formula & functional & d(Al_ads–Ir_surf), shortest [Å] & shortest Al(adsorbate)–Al(surface) bond length [Å] & longest Al-C bond length in the adsorbate [Å] & longest C–C bond in the adsorbed species [Å] \\
\hline
AlCp adsorbed on Al/Ir-terminated IrAl(110) & rev-vdW-DF2 & 2.49 & 2.92 & 2.25 & 1.43 \\